Computed values

compound	space group	case	method	remark	result	experiment
NbW3Se4Te4	Pm	sheared by +4.5% between the [010] and [100] axes	r2SCAN+rVV10	doubtful	electronic DOS in a window of about ±0.4 eV centered on the Fermi energy 0.301 states/eV per atom	-
InAlCO	P3m1	biaxial ε_∥ = +1.2%, (0001) plane	LAK	doubtful: the average over energy may be far from the value at the Fermi level itself, and can even change the other way	electronic DOS in a window of about ±0.2 eV centered on the Fermi energy 0.076 states/eV per atom	-
Fe5Ni	Cmmm	biaxial ε_∥ = +0.75%, (001) plane	GGA-PBE	-	magnetic moment 2.30 μB/atom	-
LaYCo4P4	C2/m	biaxial ε_∥ = -2%, (001) plane	GGA-PBE	-	magnetic moment 0.29 μB/atom	-
Ce3ZrO8	C2/m	at a pressure of 10 GPa	HSE06	-	calculated band-gap energy 3.85 eV	-
SnSiO4	F-43m	-	PW91	-	calculated band-gap energy 2.85 eV	-
Mg2Zn	R32	-	GGA-PBE	-	calculated band-gap energy 0.00 eV	-
Y4Se3	R-3m	-	PET-OMAD-S (machine-learned potential)	-	bulk modulus B_0 70 GPa	-
HfFeGe	P-62m	(10-10) biaxial strain, ε_∥ = -3%, ε_⊥ = 0	GGA-PBEsol	doubtful	E_strained − E_unstrained 38.92 meV/atom	-
Mg2Zn3O5	Imm2	biaxial ε_∥ = +0.5%, (010) plane	MACE-MPA-0+D3(BJ) (machine-learned potential)	-	volume 12.1 Å³/atom	-
GeSi3	R3m	+1% biaxial strain in the (0001) plane	LDA	-	frequency of the lowest Γ-point optical mode (negative values denote imaginary frequencies) 94.79 1/cm	-
Heusler MnPd2Sb	Fm-3m	-	r2SCAN+rVV10	-	magnetic moment 1.12 μB/atom	saturation moment per atom 1.1 μB (L2_1 Heusler)
AgAl	R-3m	-1.2% biaxial strain in the (0001) plane	GGA-PBE	-	electronic DOS in a window of about ±0.2 eV centered on the Fermi energy 0.308 states/eV per atom; mean carrier speed at the Fermi energy 9.851 10⁵ m/s	-
SnO	Pmn21	-	HSE06	-	calculated E_g^dir 2.827 eV	SnO (P4/nmm): smallest direct gap 2.5 eV
In2AlSbAs2	I-4m2	(001) biaxial strain, ε_∥ = -3%, ε_⊥ = 0	r²SCAN	-	calculated E_g^dir 0.525 eV	-
Rb4SnO4	P-1	-	WC	-	calculated E_g^dir 2.359 eV	-